(0 0 1) η-AuSn₄ surface [Ccce], 6.5-Å-thick slab | PBEsol | work function Φ: 4.06 eV